First-principles data

DFT (r2SCAN) run on CaSiTeO₆ (P312), (0001) slab finished: ionization potential (IP) = 4.79 eV
DFT (r2SCAN) run on Hf₁₃Zr₄C₈ (P3m1) finished: current spin polarisation (positive for majority spin) = 0.00 %, minimum plasma frequency over all directions = 0.78 eV, plasma frequency maximized over polarization directions = 3.18 eV, ρλ = 23.9 10⁻¹⁶ Ω m², (ρλ)_min (best transport axis) = 16.6 10⁻¹⁶ Ω m², ρ × λ (worst-case axis) = 208.1 10⁻¹⁶ Ω m²
DFT (r2SCAN) run on HfTi₃Nb₂Mo₂ (R3m), (0001) slab finished: surface energy = 2.38 J m⁻²
Boltzmann equation in PET-MAD, on a structure that the potential relaxed and DFT didn't run on La₆CuIn₃Te₁₄ (P3), temperature: 300 finished: relative coherence contribution to the lattice thermal conductivity at room temperature (BTE, machine-learned potential) = 26.42 %, relative contribution of four-phonon processes to the scattering of heat-carrying modes at room temperature, from the Boltzmann transport equation with a machine-learned potential = 6.0 %, thermal-conductivity-weighted median phonon mean free path at room temperature from the BTE with a machine-learning interatomic potential = 22.7 nm, BTE-calculated a-axis lattice thermal conductivity κL at room temperature using a machine learning potential (MLP) = 0.52 W/m·K, MLIP-BTE κl ∥ b at room temperature = 0.52 W/m·K, κph ∥ c (300 K, BTE, ML potential) = 0.51 W/m·K